Calculated properties

Compound  Case  Theory  Remark  Rice-Wang change in the work of separation per solute atom (negative if embrittling) (solute on the Mo fracture surface) [eV]
Mg segregant at the Al-terminated Mo(110)/α-Al2O3(0001) coincidence interface  0.77 nm² of interface per solute atom, surface cell ratio 11:4, relative rotation 7.1°, residual Al2O3 strain 2.4% / -3.9%  RPBE  the same calculation in r2SCAN missed its lab check; an idealized interface, with no sites tried inside the Al2O3; the cell's two interfaces act on each other across the thin layer  0.19